We ran r2SCAN+rVV10 on MgCu₂Br₄ (#121) and found that its calculated band gap is 1.88 eV. We ran HSE on AgTeO₃ (#11) and found that its calculated band gap is 2.69 eV. When TaNi3B4 (P63/m) is calculated with GGA-PBE, the calculated band gap is 0.00 eV. We ran r²SCAN on AlNiLi₂O₄ (#74) and found that its calculated band gap is 0.00 eV.